{"formula": "tin disulfide", "sg": "R-3m, No. 166", "xc": "HSE06+D3", "mean atomic volume [Å³ per atom]": 21.8}
{"formula": "La4Er2O9", "sg": "C2/m", "xc": "HSEsol", "remark": "4f moments left out", "magnetic moment [μB per atom]": 0.00}